Simulation summary

A C atom (in a molecule with no bond to the surface; bonded to 2 O and C) of intact adsorbed tBuCOOH on α-Al2O3 (0001) (hydroxylated, bridging OH: 15.3 nm⁻²) (surface coverage 0.73 nm⁻²) was studied in HSE06 ΔSCF on r2SCAN+rVV10 geometries (remark: less sure, as electrons probably drifted into a level that the hole pulls down), where its BE(C 1s) relative to E_vac of the surface prior to adsorption (single-line experimental calibration) equals 293.37 eV. An In atom (bonded to 5 O at 2.11 to 2.28 Å) in a-InZnO (In:Zn = 5:1) (quenched structure 4, no defects) was studied in HSE06 on r2SCAN geometries (remark: such values missed their lab check, which had only other elements; a learned potential made the glass), where its indium-115 quadrupolar coupling C_Q equals 321 MHz. Within HSE06 on r2SCAN geometries, a Ga atom (bonded to 5 O at 1.83 to 2.29 Å) in a-InGaO (In:Ga = 2:1) (quenched structure 5, no defects) (remark: such values missed their lab check; a learned potential made the glass) is found to have a C_Q (e²qQ/h) of ⁷¹Ga of 15.5 MHz. A C atom (in C6H17N2OZr; bonded to 3 H and N; C-N 1.44 Å) of the adsorbed product of the step O-Zr(NEtMe)3* + H2O → O-Zr(NEtMe)2(OH)* + HNEtMe (earlier: Zr(NEtMe)4 binds at O-H and loses NEtMe as HNEtMe) on α-cristobalite SiO2(101) with 4.9 single silanols per nm² (coverage 0.61 per nm²) was studied in r2SCAN ΔSCF on r2SCAN+rVV10 geometries (remark: not checked against measurements; the product may have lower forms), where its C 1s core-level shift (CLS) vs. gas-phase Zr(NEtMe)4 C bonded to 3 H and N, mean of 4 alike atoms equals -0.09 eV, its initial-state part of the C 1s shift (relative to C bonded to 3 H and N in gaseous Zr(NEtMe)4, a mean over 4 such atoms) equals 0.23 eV and its final-state (screening) part of the C 1s shift (relative to C bonded to 3 H and N in gaseous Zr(NEtMe)4, a mean over 4 such atoms) equals -0.32 eV. Within PBEsol on HSE06 geometries, the Mg-vacancy pair (Mg_B–V_N) in c-BN (charge -1, spin 1/2, about Cs symmetry, nucleus: B with 3 N at 1.52 to 1.61 Å, 2.75 Å from the atom with the most spin, mean of 2 alike) is found to have an isotropic ¹¹B hyperfine coupling constant of 48.4 MHz, an axial part b of the boron-11 hyperfine tensor (where A∥ = a + 2b) of 5.99 MHz, an e²qQ/h for ¹¹B of -0.70 MHz and an atomic spin population (Voronoi partitioning) of 0.086 electrons. Within HSE06 on r2SCAN geometries, an O atom (bonded to 2 Ga; to 1 In and 2 Ga without the defect; 1.55 Å from the defect) at interstitial H (charge -1; as a hydroxyl; nearest metals Ga at 2.4 Å, Ga at 2.5 Å, Ga at 2.5 Å, In at 2.9 Å and Ga at 3.2 Å) in amorphous In-Ga oxide (In:Ga = 1:2) (remark: such values missed their lab check; a learned potential made the glass; metals trap two of the electrons, and in HSE06 such forms are almost never as stable as charge +1) is found to have an electric quadrupole coupling constant C_Q of the O-17 nucleus of 4.39 MHz. A substitutional Ga impurity at the Si site in tetragonal MoSi2 (I4/mmm) was studied in PBEsol on r2SCAN geometries (remark: not checked against measurements; may not be converged with the cell's size), where its solution energy of Ga relative to bulk Ga and bulk Si equals 0.61 eV. An O atom (bonded to 1 H at 0.96 Å and 3 Hf at 2.18 to 2.25 Å; bonded to the added H; 5.9 Å into the monoclinic HfO2 from the interface) at interstitial H (charge +1; 5.6 Å into the monoclinic HfO2 from the interface) in a stack of m-HfO2(001) on a-SiO2 was studied in r2SCAN ΔSCF on HSE06 geometries (remark: atoms' shifts narrowly missed their lab check; one small model of the interface), where its shift in the oxygen 1s binding energy from its average in the interior of the monoclinic HfO2 in the structure without the defect equals 2.31 eV.